Computed values

HSE06+D3(BJ) predicts that BiSb3Se2Te4 (space group R3m) has a computed smallest direct gap of 0.393 eV.